Calculated properties

peracetic acid-mediated oxidation of the Si–H bond of Si(GeH3)2(OH)-H (a molecular model of SiGe) in water, with 3 extra water molecules treated explicitly, 1 mol L⁻¹ etchant, oxidation via a multistep mechanism by ωB97M-V/SMD//B3LYP-D4 (remark: this method missed its lab check) → relative free energy of the product complex (PC) at 25 °C, with the sum of the isolated reactants set to zero -424.9 kJ mol⁻¹
cleavage of the Si–N bond by aqueous F⁻ in the Si(NH2)3-N(CH3)SiH3 cluster model of SiCN, 3 additional explicit water molecules, 1 M etchant, associative mechanism by ωB97M-V/SMD//B3LYP-D4 (remark: this method missed its lab check) → relative free energy of the product complex (PC) at 25 °C, with the sum of the isolated reactants set to zero 8.9 kJ mol⁻¹